DFT results

r2SCAN predicts that Mg3Ni9C2P (P-3m1) has a resistivity times mean free path along worst axis of 28.5 ×10⁻¹⁶ Ω m².